Computed values

We ran LDA on GaAl3AsSb3 [Cm] (-1% (100) biaxial strain) and found that its atomic volume is 26.7 Å3/atom.
When Na3HfF8 [Cmcm] (-1.5% (010) biaxial strain) is calculated with PBE, the atomic volume is 15.7 Å3/atom.